Compound & System & Method & Remark & Distance from the projectile to the nearest atom at 50.8 fs [Å] & Distance from the projectile to the nearest atom at 82.3 fs [Å] & Distance from the projectile to the nearest atom at 163.6 fs [Å] & Distance from the projectile to the nearest atom at 199.9 fs [Å] & Distance from the projectile to the nearest atom at 234.9 fs [Å] & Distance from the projectile to the nearest atom at 302.2 fs [Å] \\
\hline
amorphous SiO2 with 4.1 Si-CH3 per nm² & one impact of a neutral 25 eV Kr atom, incident along the normal, aimed at a point 0.1 Å from the highest Si atom, on a line that passes 1.28 Å from H 1.7 Å above the top and 1.40 Å from C 0.8 Å above the top, slab at 0 K, depths below the host's highest atom, negative above it & r²SCAN molecular dynamics & one trajectory, not a mean; a learned potential made the glass & 1.80 & 2.44 & 2.61 & 2.75 & 3.03 & 3.32 \\